MoWS2Se2 (P-6m2)
functional: GFN1-xTB (tight binding)
elastic constant C13: 11.97 GPa
elastic constant C33: 78.22 GPa
elastic constant C44: 9.30 GPa
Poisson's ratio (Hill average): 0.267

TiLa2PbO6 (R-3)
functional: DFT (PBE)
elastic constant C13: 37.35 GPa
elastic constant C33: 137.8 GPa
elastic constant C44: 32.19 GPa
Poisson's ratio (Hill average): 0.306
longitudinal speed of sound in a polycrystal: 4.672 km/s
transverse speed of sound in a polycrystal: 2.470 km/s